Simulation summary

With rev-vdW-DF2, we obtain for the surface reaction Ta(CH$_3$CH(CH$_2$)CH$_3$)F$_4$(ads) → Ta(CH$_3$C(CH$_2$)CH$_3$)F$_4$(ads) + H(ads) on Al-terminated Al$_3$Ta(110) (remark: this method puts whole depositions too far uphill) a reaction energy (each species adsorbed separately) of 0.48 eV.

Calculations on the surface reaction MoO$_2$Cl$_2$(ads) + B(ads) → MoO$_2$Cl(ads) + BCl(ads) on Mo(110) with r2SCAN+rVV10//rev-vdW-DF2 (remark: this method puts whole depositions too far uphill) yield a reaction energy (each species adsorbed separately) of 0.45 eV.